HSE run on RbAs in P212121 finished: ΔEf = -0.47 eV atom⁻¹
r²SCAN run on Mg4In5Ga in P-1, #2 finished: ΔEf = -0.09 eV atom⁻¹
HSE run on AgCd2AlSe4 in Pmn21 finished: ΔEf = -0.77 eV atom⁻¹
r2SCAN+rVV10 run on NdScCl3 in C2/m finished: ΔEf = -2.15 eV atom⁻¹